A Ge atom (in GeH3O3; bonded to 2 H and O, and to O of the surface) of the adsorbed product of the step O-GeH3* + O3 → O-GeH2(OOOH)* (earlier: Ge2H6 binds at O-H and loses GeH3 as GeH4; GeH3 = germyl) on α-cristobalite SiO2(101) surface with 4.9 single silanol groups per nm² (coverage 0.61 per nm²) was studied in r²SCAN ΔSCF on r²SCAN+rVV10 geometries (remark: not checked against measurements; a 3p hole stands in for the 3d one; the product may have lower forms), where its Ge 3d5/2 core-level shift with respect to Ge bound to 3 H and another Ge in gaseous Ge2H6 equals 1.28 eV, its Ge 3d5/2 chemical shift in the initial-state approximation, referenced to germanium bonded to 3 H and one Ge in the free Ge2H6 molecule equals 1.63 eV and its core-hole screening contribution to the Ge 3d5/2 binding energy shift with respect to Ge bound to 3 H and another Ge in gaseous Ge2H6 equals -0.35 eV.

Within PBEsol ΔSCF on r²SCAN+rVV10 geometries, a Ge atom (bonded to 4 Cl, and to O of the surface) of intact adsorbed GeCl4 on (2×2) phase of fcc-site O on Ir(111) at 1/4 ML coverage (coverage 0.98 per nm²) (remark: not checked against measurements; a 3p hole stands in for the 3d one; at best metastable, as a reacted form is lower) is found to have a Ge 3d5/2 BE shift from Ge with 4 bonded Cl neighbors in GeCl4 vapor (WF of the adsorbate-free surface added) of -2.88 eV.